Task: estimate the HSE06-D3(BJ)//r2SCAN+rVV10 result for the reaction O-H* + Ti(C5Me5)(OMe)3 → O-Ti(OMe)3* + C5Me5H (first ligand exchange) on α-cristobalite SiO<sub>2</sub>(101) slab with 4.9 single Si–OH groups per square nanometer of surface (periodic cell with a 1.63 nm² cross section).
Answer: slab LUMO energy relative to vacuum after the reaction step (any gaseous product removed) -2.08 eV